Simulation summary

[DFT (r2SCAN)] Sr3Au2Sn (P4/mmm): optical absorption per unit volume of a small spherical particle in water between 400 and 700 nm = 35 μm²/μm³, optical absorption per unit volume of a small spherical particle in water between 700 and 1350 nm = 6.1 μm²/μm³
[DFT (r2SCAN)] Ca5Pt2Sb (I4/mcm): optical absorption per unit volume of a small spherical particle in water between 400 and 700 nm = 19 μm²/μm³, optical absorption per unit volume of a small spherical particle in water between 700 and 1350 nm = 12 μm²/μm³
[r²SCAN+rVV10] ZrTiTe4 (P2/m): optical absorption per unit volume of a small spherical particle in water between 400 and 700 nm = 16 μm²/μm³, optical absorption per unit volume of a small spherical particle in water between 700 and 1350 nm = 5.8 μm²/μm³
[DFT (r2SCAN)] BaAu9In2 (R-3m): optical absorption per unit volume of a small spherical particle in water between 400 and 700 nm = 21 μm²/μm³, optical absorption per unit volume of a small spherical particle in water between 700 and 1350 nm = 4.6 μm²/μm³
[DFT (r2SCAN)] MgRu5Al6 (Immm): optical absorption per unit volume of a small spherical particle in water between 400 and 700 nm = 17 μm²/μm³, optical absorption per unit volume of a small spherical particle in water between 700 and 1350 nm = 5.4 μm²/μm³
[DFT (r2SCAN)] Sr3Ir2As4 (C2/m): optical absorption per unit volume of a small spherical particle in water between 400 and 700 nm = 20 μm²/μm³, optical absorption per unit volume of a small spherical particle in water between 700 and 1350 nm = 6.8 μm²/μm³
[DFT (r2SCAN)] WMo5 (C2/m): optical absorption per unit volume of a small spherical particle in water between 400 and 700 nm = 8.9 μm²/μm³, optical absorption per unit volume of a small spherical particle in water between 700 and 1350 nm = 4.8 μm²/μm³
[DFT (r2SCAN)] Zr6AgAu (I4/mmm): optical absorption per unit volume of a small spherical particle in water between 400 and 700 nm = 16 μm²/μm³, optical absorption per unit volume of a small spherical particle in water between 700 and 1350 nm = 3.7 μm²/μm³
[DFT (r2SCAN)] CeIr3 (R-3m): optical absorption per unit volume of a small spherical particle in water between 400 and 700 nm = 11 μm²/μm³, optical absorption per unit volume of a small spherical particle in water between 700 and 1350 nm = 2.7 μm²/μm³
[r²SCAN+rVV10] AgSn2SbSe4 (P2/m): optical absorption per unit volume of a small spherical particle in water between 400 and 700 nm = 13 μm²/μm³, optical absorption per unit volume of a small spherical particle in water between 700 and 1350 nm = 3.1 μm²/μm³
[DFT (r2SCAN)] Mg2IrSi2 (C2/m): optical absorption per unit volume of a small spherical particle in water between 400 and 700 nm = 13 μm²/μm³, optical absorption per unit volume of a small spherical particle in water between 700 and 1350 nm = 6.6 μm²/μm³
[DFT (r2SCAN)] Ce8Re13B12 (R-3m): optical absorption per unit volume of a small spherical particle in water between 400 and 700 nm = 10 μm²/μm³, optical absorption per unit volume of a small spherical particle in water between 700 and 1350 nm = 3.7 μm²/μm³
[DFT (r2SCAN)] Hf2Au2Zn15 (R-3m): optical absorption per unit volume of a small spherical particle in water between 400 and 700 nm = 11 μm²/μm³, optical absorption per unit volume of a small spherical particle in water between 700 and 1350 nm = 5.1 μm²/μm³
[DFT (r2SCAN)] Zr2Pt4AlSi3 (P-4m2): optical absorption per unit volume of a small spherical particle in water between 400 and 700 nm = 13 μm²/μm³, optical absorption per unit volume of a small spherical particle in water between 700 and 1350 nm = 4.9 μm²/μm³
[DFT (r2SCAN)] Sc3HfIr2 (Pmc2_1): optical absorption per unit volume of a small spherical particle in water between 400 and 700 nm = 14 μm²/μm³, optical absorption per unit volume of a small spherical particle in water between 700 and 1350 nm = 6.0 μm²/μm³
[DFT (r2SCAN)] ZrCo4Pd (F-43m): optical absorption per unit volume of a small spherical particle in water between 400 and 700 nm = 13 μm²/μm³, optical absorption per unit volume of a small spherical particle in water between 700 and 1350 nm = 3.4 μm²/μm³
[DFT (r2SCAN)] YSi3 (Cmcm): optical absorption per unit volume of a small spherical particle in water between 400 and 700 nm = 14 μm²/μm³, optical absorption per unit volume of a small spherical particle in water between 700 and 1350 nm = 4.1 μm²/μm³
[DFT (r2SCAN)] RhPb (P6/mmm): optical absorption per unit volume of a small spherical particle in water between 400 and 700 nm = 17 μm²/μm³, optical absorption per unit volume of a small spherical particle in water between 700 and 1350 nm = 2.8 μm²/μm³
[DFT (r2SCAN)] V6IrSb (Pm-3): optical absorption per unit volume of a small spherical particle in water between 400 and 700 nm = 9.9 μm²/μm³, optical absorption per unit volume of a small spherical particle in water between 700 and 1350 nm = 2.5 μm²/μm³
[DFT (r2SCAN)] V4Mn3Ni (Pmmm): optical absorption per unit volume of a small spherical particle in water between 400 and 700 nm = 11 μm²/μm³, optical absorption per unit volume of a small spherical particle in water between 700 and 1350 nm = 5.6 μm²/μm³
[DFT (r2SCAN)] Sc6Sn2O (Fm-3m): optical absorption per unit volume of a small spherical particle in water between 400 and 700 nm = 17 μm²/μm³, optical absorption per unit volume of a small spherical particle in water between 700 and 1350 nm = 9.7 μm²/μm³
[DFT (r2SCAN)] MgHfRh2Ga2 (P-3m1): optical absorption per unit volume of a small spherical particle in water between 400 and 700 nm = 19 μm²/μm³, optical absorption per unit volume of a small spherical particle in water between 700 and 1350 nm = 5.6 μm²/μm³
[DFT (r2SCAN)] LaPtIn2 (Cmcm): optical absorption per unit volume of a small spherical particle in water between 400 and 700 nm = 16 μm²/μm³, optical absorption per unit volume of a small spherical particle in water between 700 and 1350 nm = 4.9 μm²/μm³
[DFT (r2SCAN)] FeRhPd6 (P4/mmm): optical absorption per unit volume of a small spherical particle in water between 400 and 700 nm = 12 μm²/μm³, optical absorption per unit volume of a small spherical particle in water between 700 and 1350 nm = 3.2 μm²/μm³